Q: What does r²SCAN give for an O atom (bonded to 1 In and 3 Zn; to 4 Zn without the defect; 2.52 Å from the defect) at interstitial H (charge -1; as H on metal; nearest metals Zn at 1.7 Å, Zn at 1.7 Å, Zn at 1.9 Å, Zn at 3.1 Å and Zn at 3.2 Å) in amorphous indium-zinc oxide (1:5 In:Zn) (remark: such values missed their lab check; a learned potential made the glass; usually not the lowest form at this charge; the sign means little, as η is near 1)?
A: The C_Q(¹⁷O) is -3.56 MHz and the electric-field-gradient (EFG) asymmetry η is 0.93.

Task: estimate the r²SCAN result for B_i in Mo3Si [Pm-3n] (a further low-energy site, B surrounded by 5 Mo and 2 Si, offset 1.51 Å from the closest undisplaced Mo position).
Answer: Bader charge on B -0.91 e and B Bader volume 8.5 Å3

Task: estimate the HSE06 result for Au on Si's site next to N on Si's site in diamond cubic Si [Fd-3m] (net spin 1 μB at charge +1 and 2 μB at charge 0) (remark: the spin is unsure; such barriers missed their lab check, and real ones can be far lower).
Answer: non-radiative electron-capture barrier by Marcus theory, starting from charge state +1 1.50 eV and Marcus barrier for hole capture in charge state 0 0.02 eV

Task: estimate the r²SCAN result for W_C at the 90° Shockley partial in C [Fd-3m] (Burgers vector 1/6⟨112⟩, line along ⟨110⟩, glide plane (111), core structure: glide set, with the double-period reconstruction, one defect per 10.1 Å of line) (remark: this method missed its lab check in Si).
Answer: defect–dislocation binding energy at EF = EV + 0.01 eV, positive for attraction 5.50 eV and defect–dislocation binding energy at EF = EV + 3.88 eV, positive for attraction 6.71 eV

Task: estimate the PBEsol (partly with r2SCAN force constants) + T-matrix and Boltzmann transport result for C on O's site in α-Al2O3 [R-3c] (neutral, 2 unpaired electrons, averaged over directions) (remark: the same calculation in r2SCAN missed its lab check; leaves out scattering by the defect's spin or reorientation).
Answer: κph (T = 300 K, n_def = 1 × 10¹⁷ cm⁻³) 36.5 W m⁻¹ K⁻¹, 300 K lattice thermal conductivity at a defect density of 1E18 cm-3 36.4 W m⁻¹ K⁻¹, κL at 300 K with 1 × 10¹⁹ defects/cm³ 36.2 W m⁻¹ K⁻¹, lattice heat conductivity for 1 × 10²⁰ defects per cubic centimetre at 300 K 34.1 W m⁻¹ K⁻¹ and phonon heat conductivity for 1 × 10²¹ defects per cubic centimeter at 300 K 25.0 W m⁻¹ K⁻¹

Q: What does r²SCAN give for a Ga atom (bonded to 5 O; 3.66 Å from the defect) at interstitial H (charge +1; as a hydroxyl; nearest metals Zn at 2.4 Å, In at 2.7 Å, In at 2.8 Å, Zn at 2.9 Å and Ga at 3.2 Å) in amorphous indium gallium zinc oxide with an atomic ratio of In:Ga:Zn = 1:4:1 (remark: such values missed their lab check; a learned potential made the glass)?
A: The nuclear quadrupole coupling constant C_Q of ⁷¹Ga is 9.5 MHz and the electric-field-gradient (EFG) asymmetry η is 0.28.

Q: What does harmonic transition-state theory on r2SCAN+rVV10//rev-vdW-DF2 give for CH3OH(ads) → CH2OH(ads) + H(ads) on acetylacetonate-covered Ir(211) (1.6 ligands/nm²) (1.82 nm² cell, acac: acetylacetonate) (remark: the same calculation in rev-vdW-DF2 missed its lab check on clean surfaces' barriers; the layer has a lower arrangement that the search missed; the layer rearranges into a higher form than its reference, and a lower one may exist; the search may have missed a lower arrangement of the layer)?
A: The log10 k_fwd (s⁻¹) at 200 °C is 6.1, the log10 k_fwd (s⁻¹) at 300 °C is 7.2, the log10 k_fwd (s⁻¹) at 400 °C is 7.9 and the 300 °C reverse rate constant per site at unit coverages, log10(k/s⁻¹) is 0.6.

Task: estimate the r2SCAN on HSE06 geometries result for C_i in monoclinic Ga2O3 (+1 charge state, S = 1/2, symmetry close to C1) (remark: this charge is never the stable one).
Answer: total spin population on the C atoms 0.66 electrons, total spin population on the Ga atoms 0.09 electrons and total spin population on the O atoms 0.25 electrons

Task: estimate the LDA result for the antipolar Pbca phase of Hf0.5Zr0.5O2 with Sr substituted on 3.12% of the cation sites and 1.56% of the O sites vacant for charge compensation (εxx = εyy = 0% referred to the polar phase's (001) plane, this phase's own lowest-energy orientation, one SQS realization, Zr16Hf15SrO63) (remark: not checked against measurements).
Answer: shortest cell edge in the pseudocubic setting 5.003 angstrom, intermediate pseudocubic lattice parameter 5.032 angstrom and largest pseudocubic lattice parameter 5.207 angstrom

Q: What does LAK on r2SCAN geometries give for an In atom (bonded to 5 O; 3.85 Å from the defect) at interstitial H (charge -1; as H on metal; nearest metals In at 1.7 Å, In at 2.0 Å, In at 3.1 Å, In at 3.5 Å and Ga at 3.7 Å) in amorphous In-Ga-Zn oxide (In:Ga:Zn = 10:1:1) (remark: such values missed their lab check, which had only other elements; a learned potential made the glass; usually not the lowest form at this charge)?
A: The ¹¹⁵In C_Q is -144 MHz.

Task: estimate the HSE06 result for O interstitial near the interface of SiO2 on the (0001) and (000-1) faces of 4H-SiC, model 3 (0.7 Å into the amorphous SiO2 from interface 1, the Si face, (0001), of 4H-SiC against SiO2, bonded to 1 C + 1 Si at charge +2, bonded to 2 Si at charge -2) (remark: one site in one model; a metastable level; this method missed its lab check).
Answer: Fermi level above the 4H-SiC VBM at which charge states +2 and +1 have equal formation energy 0.62 eV, +2/+1 transition level below the CBM of 4H-SiC 2.52 eV, defect level (+2/+1) above EV of a-SiO2 3.16 eV, energy from the +2/+1 transition level up to the amorphous SiO2 CBM 4.31 eV, Fermi level above the 4H-SiC VBM at which charge states +1 and 0 have equal formation energy 0.28 eV and +1/0 transition level below the CBM of 4H-SiC 2.85 eV

Task: estimate the ωB97M-V/C-PCM//B3LYP-D4 result for H3PO4-induced splitting of Sn(OH)F2-OSn(OH)3 (SnO2 model cluster) at its Sn–O bond under aqueous conditions (pathway with the entering group first bound to the metal, at 1 M etchant with 3 more explicit waters) (remark: this method missed its lab check; no saddle was found, so a constrained structure stands in for it; includes the metal's uptake of water; the metal may hold too few waters; forms with a further bridge, which can be much lower, were left out).
Answer: Gibbs free energy change ΔG on going from the separated reactants to the second TS (Sn–O scission) at 25 °C -112.5 kJ mol⁻¹

Task: estimate the r²SCAN result for an In atom (bonded to 6 O; 3.91 Å from the defect) at interstitial H (charge +1; as a hydroxyl; nearest metals Ga at 2.6 Å, In at 2.6 Å, In at 2.8 Å, In at 3.0 Å and In at 3.3 Å) in amorphous indium gallium zinc oxide with an atomic ratio of In:Ga:Zn = 4:1:1 (remark: not checked against measurements; a learned potential made the glass; the structure isn't a minimum in HSE06; includes a lasting rearrangement of the glass; without the cell's charged background, about 0.2 eV higher per unit of positive charge; with the core hole its sign may differ).
Answer: In 1s XPS binding energy shift (initial-state approximation) referenced to the mean of all In sites in the defect-free film -0.14 eV and initial-state contribution to the In 1s binding energy shift, referenced to the same atom with no defect present 0.18 eV

Q: What does transition-state theory on RPBE//r2SCAN+rVV10 give for the reaction C2H5* + H* → C2H6(g) (recombinative desorption) at two bonded surface atoms (Al-C2H5 and As-H) on otherwise bare AlAs(110) (1.36 nm² supercell) (remark: r2SCAN+rVV10 missed its lab check on barriers; a higher saddle may lie on the way)?
A: The log10 of the rate constant in s⁻¹ at 400 °C is 3.9, the log10 of the rate constant in s⁻¹ at 550 °C is 5.5 and the log10 of the rate constant in s⁻¹ at 700 °C is 6.7.

Task: estimate the PBEsol result for Bi_5 cluster on Ru(0001) fully covered with H occupying the fcc hollow sites (most stable configuration found, no reaction with the surface) (remark: the same calculation in r2SCAN+rVV10 missed its lab check; includes the adatoms' reaction with the surface's H; a larger cell may hold a lower, longer shape).
Answer: cluster binding energy per atom vs. separated adatoms on the surface (positive = bound) -0.31 eV and energy to remove one atom from the cluster as an isolated adatom -1.00 eV

Q: What does TASK give for a Ga dangling bond (backed by three As) with Si in place of the Ga near the interface of Al2O3 on In0.5Ga0.5As(110) (1.1 Å into the In0.5Ga0.5As from interface 1, the upper (110) face of In0.5Ga0.5As against Al2O3) (remark: one site in one model; the same calculation in HSE06 missed its lab check)?
A: The trap energy ET − EV for the +1/0 transition, with respect to the In0.5Ga0.5As valence band is 0.24 eV.

Task: estimate the HSE06 on r2SCAN geometries result for an O atom (bonded to 2 In and 2 Zn at 2.07 to 2.32 Å) in amorphous indium-zinc oxide (2:1 In:Zn) (quenched structure 4, no defects) (remark: such values missed their lab check; a learned potential made the glass).
Answer: C_Q(¹⁷O) -2.41 MHz

Q: What does PBE0-D3(BJ)//ωB97X-D3(BJ) give for Sb(N(CH3)2)3 + H → Sb(CH3NCH2)(N(CH3)2)2 + H2 (gas-phase abstraction)?
A: The ΔHr(T = 298 K) is -52.9 kJ mol⁻¹.

Task: estimate the HSE06 result for the (O_i–O_i) defect complex in HfO2 [Pca21] (charge +1, spin 1/2, about C1 symmetry, nucleus: Hf with 8 O at 1.99 to 2.28 Å, 2.97 Å from the atom with the most spin) (remark: this charge is never the stable one; the electron may be partly the host's own).
Answer: ∫(ρ↑ − ρ↓) dV over the atom's Voronoi cell 0.001 electrons, local p-channel spin population (PAW-sphere projection) 0.001 electrons and d-orbital spin population in the atom's PAW sphere -0.001 electrons

Task: estimate the PBEsol on r2SCAN+rVV10 geometries result for a shorted metal-ferroelectric-metal structure of Pca2_1 Hf0.5Zr0.5O2(001) with Mo(110) as top and bottom electrodes (8 cation planes, ordered alloy, bcc Mo in-plane strained to the film, abrupt interfaces and one domain, polarization from a cubic fluorite reference pointing toward the top interface, single H atom inserted between cation planes 4 and 5 from the bottom, one per 79 Å², neutral) (remark: not checked against measurements; includes a change in the film far from the defect).
Answer: ΔEf(added H), H2 reference at 0 K, uncorrected 1.04 eV

Task: estimate the CCSD(T)//ωB97X-D3(BJ) result for the homogeneous gas reaction in which ReCl5 and SiH2I2 swap ligands to yield ReCl4I and SiH2ClI (remark: not checked against measurements; strong spin-orbit coupling is left out).
Answer: ΔHr(T = 298 K) -35.3 kJ mol⁻¹

Task: estimate the HSE06-D3(BJ)//r2SCAN+rVV10 result for the reaction Ga* + 3 F* + Zn(C2H5)2(g) → GaF2(C2H5)(g) + ZnF(C2H5)(g) at the added Ga atom (originally bonded to 6 F) on GaF3(01-12) with one added GaF3 unit (2.01 nm² cell) (remark: r2SCAN+rVV10 missed its lab check on which materials etch).
Answer: ΔE_rxn per atom removed (overall reaction) 1.77 eV

Task: estimate the ωB97X-D3(BJ) result for the gas-phase oxidative-addition TS for Mo(CH2CHCHCH2)2 + SiH2Cl2 → Mo(CH2CHCHCH2)2(SiH2Cl)Cl (reaction in the triplet state).
Answer: imaginary frequency magnitude 85 1/cm, length of the additional C-Si bond between the two reactants 2.54 angstrom, Mayer bond order of the additional C–Si bond between the two reactants 0.31, q_Hirshfeld (first reactant fragment) 0.10 e and excess of spin-up over spin-down electrons on the first reactant's atoms 1.84

Q: What does transition-state theory on HSE06-D3(BJ)//r2SCAN+rVV10 give for the etch step (*Ge)SiH(OH)2 + HF(g) + H2O(g) → *GeH + H2O(g) + SiHF(OH)2(g) (HF breaking the last Si-Ge back bond, with H2O as the proton's relay) on Ge(111) with a single hydrogen atom chemisorbed on each first-layer germanium atom (cell area 1.25 nm²) (remark: r2SCAN+rVV10 missed its lab check on barriers)?
A: The log₁₀[k(25 °C)/s⁻¹] for reaction from the adsorbed complex is -7.8, the log₁₀[k(250 °C)/s⁻¹] for reaction from the adsorbed complex is 0.3 and the log₁₀[k(600 °C)/s⁻¹] for reaction from the adsorbed complex is 4.6.

Q: What does HSE06 ΔSCF give for an O atom (bonded to 3 Al at 1.70 to 1.87 Å; 2.5 Å from the defect's centre; 3.1 Å into the amorphous Al2O3 from the interface) at an O vacancy (charge 0; 3.5 Å into the amorphous Al2O3 from the interface) in a stack of Al2O3 film on the Ge(001) substrate (remark: atoms' shifts narrowly missed their lab check; one small model of the interface)?
A: The change in the same atom's O 1s binding energy on introducing the defect is 0.40 eV.

Q: What does PBEsol give for the 8-formula-unit perovskite SrZrO3 cell containing 1 Mg in place of Zr and 1 vacant O site (stress-free P1 cell, most stable ordering found, pseudocubic frame with a ≤ b ≤ c) (remark: not checked against measurements)?
A: The lattice parameter along the a axis is 4.078 angstrom, the b-axis length is 4.079 angstrom, the c-axis length is 4.083 angstrom, the V per formula unit is 67.92 Å3, the mean interoctahedral B–X–B bond angle is 155.7 degrees and the largest deviation of α, β or γ from 90° is 0.4 degrees.

Q: What does r2SCAN on HSE06 geometries give for B on N's site in BN [F-43m] (charge 0, spin 1, about Cs symmetry, nucleus: N with 4 B at 1.56 to 1.57 Å, 2.53 Å from the atom with the most spin, mean of 2 alike) (remark: the ground state is unsure)?
A: The ¹⁴N nuclear quadrupole coupling constant is -0.20 MHz and the ∫(ρ↑ − ρ↓) dV over the atom's Voronoi cell is 0.051 electrons.

Task: estimate the r2SCAN+rVV10 result for zinc blende GaN co-doped with 4.17% Li and 4.17% P on the cation sites (zero pressure, one Ga44Li2P2N48 SQS).
Answer: CN_eff(Ga) 3.9, mean bond length at Ga sites 1.939 angstrom, CN_eff(P) 4.0, mean bond length at P sites 1.683 angstrom, CN_eff(Li) 3.8 and mean bond length at Li sites 1.993 angstrom

Task: estimate the HSE06 result for the (B_Si–B_Si) defect complex in 3C-SiC [F-43m] (3C polytype, charge -1, spin 1/2, about Cs symmetry, nucleus: C with 4 Si at 1.88 to 1.90 Å, 2.96 Å from the atom with the most spin, mean of 2 alike).
Answer: principal ¹³C hyperfine coupling constant of smallest magnitude 10.9 MHz, A(¹³C) principal value (second largest in magnitude) 11.2 MHz, principal ¹³C hyperfine coupling constant of largest magnitude 22.8 MHz and core polarisation term of the ¹³C isotropic HFCC -3.94 MHz

Q: What does r2SCAN+rVV10 give for the etch step *GeBr2 + HBr(g) → *GeBr2-Br + H (on 1 O) (HBr splitting its H-Br bond; once the site has reacted with 2 HBr) on rutile-structured GeO2 (110) surface without adsorbates (cell area 1.07 nm²) (remark: sensitive to the slab's thickness; charges from the smooth valence density)?
A: The q_Bader(reacting Ge) at the TS is 1.96 e, the q_Bader(reacting O) at the TS is -1.26 e, the q_Bader(reacting Br) at the TS is -0.49 e and the q_Bader(reacting H) at the TS is 0.54 e.

Q: What does rev-vdW-DF2 give for CHOH adsorbed on Si-terminated HfSi(210) (axes b < c < a)?
A: The shortest interfacial C–Si bond, adsorbate C to surface Si is 1.90 angstrom, the shortest interfacial C–Hf bond, adsorbate C to surface Hf is 2.40 angstrom, the shortest interfacial O–Hf bond, adsorbate O to surface Hf is 2.22 angstrom, the r(C–H) within the adsorbate is 1.11 angstrom, the r(C–O) within the adsorbate is 1.49 angstrom and the r(O–H) within the adsorbate is 0.98 angstrom.

Q: What does CCSD(T)//ωB97X-D3(BJ) give for the gas-phase dissociative ionization e⁻ + AlCl3(NMe3) → AlCl2(NMe3)⁺ + Cl + 2 e⁻ (remark: not checked against measurements)?
A: The reaction threshold energy from thermochemistry at 0 K is 11.20 eV.